With r2SCAN+D3(BJ), we obtain for a neutral Pt-on-Si antisite (site 2 of 3) in La2Pt3InSi4 in P-4m2 (30-atom cell, from the pure elements) (remark: doubtful: it includes the strain energy of another functional's geometry) a defect formation energy of 1.08 eV.
With DFT-r2SCAN, we obtain for a neutral Sn vacancy (site 2 of 2) in SnCdSe2 in P-1 (24-atom supercell, referenced to the pure elements) a defect formation energy of 0.47 eV.
With DFT-PBEsol, we obtain for a neutral Sb vacancy (site 2 of 3) in Al5GaAs3Sb3 in Pm (24-atom supercell, referenced to the pure elements) a defect formation energy of 2.91 eV.
Calculations on a neutral Pd vacancy (site 3 of 3) in AuPd3Ca2Si4 in P-4m2 (40-atom supercell, referenced to the pure elements) with r2SCAN+SOC yield a defect formation energy of 1.71 eV.
Calculations on a neutral C vacancy in Na2CS3 in C2/c (36-atom cell, from the pure elements) with optPBE-vdW (remark: doubtful: it includes the strain energy of another functional's geometry) yield a defect formation energy of 0.01 eV.
With r2SCAN+SOC, we obtain for a neutral Pd vacancy (site 1 of 2) in Pd6YCa in P-6m2 (24-atom supercell, referenced to the pure elements) a defect formation energy of 1.15 eV.
Calculations on a neutral As self-interstitial in Ca8As5P in I-4 (28-atom supercell, referenced to the pure elements) with DFT-r2SCAN yield a defect formation energy of 0.27 eV.
With PET-OMAD-S (machine-learned potential), we obtain for a neutral P vacancy (site 1 of 2) in In6NP2As3 in P1 (24-atom cell, from the pure elements) a defect formation energy of 1.55 eV.
Calculations on neutral Pt on the Hf site in a sheet of PtHfSe2Te2 (36-atom supercell, referenced to the pure elements) with DFT-HSE06 (remark: doubtful: it includes the strain energy of another functional's geometry) yield a defect formation energy of 2.30 eV.
Calculations on a neutral In vacancy in zinc-blende InAs (In-rich limit, 32-atom supercell) with DFT-PBEsol (remark: doubtful) yield a defect formation energy of 3.34 eV.
Calculations on a neutral Ba vacancy in Ga2BaSe2Te2 in Cccm (42-atom supercell, referenced to the pure elements) with GAM (remark: doubtful: it includes the strain energy of another functional's geometry) yield a defect formation energy of 5.10 eV.
Calculations on a neutral P-on-In antisite (site 1 of 2) in In2Ga2Al3P7 in P1 (28-atom cell, from the pure elements) with DFT-r2SCAN yield a defect formation energy of 2.60 eV.
With DFT-PBEsol, we obtain for neutral O at an interstitial site in AlPd14Nb in P4/mmm (32-atom supercell, referenced to the pure elements) a defect formation energy of -0.09 eV.
Calculations on neutral Mo on the Ta site (next to 4 Mo and 4 Ta) in MoTa3 in Fm-3m (Ta-rich limit, 32-atom supercell) with DFT-r2SCAN yield a defect formation energy of 0.05 eV.
Calculations on neutral Zn on the Ni site in ZnNi2Sc in P4/mmm (32-atom supercell, referenced to the pure elements) with DFT (LDA) (remark: doubtful: it includes the strain energy of another functional's geometry) yield a defect formation energy of 0.37 eV.
Calculations on a neutral Cu interstitial in BaLaF5 in C2/c (28-atom cell, from the pure elements) with optB88-vdW (remark: doubtful: it includes the strain energy of another functional's geometry) yield a defect formation energy of 4.30 eV.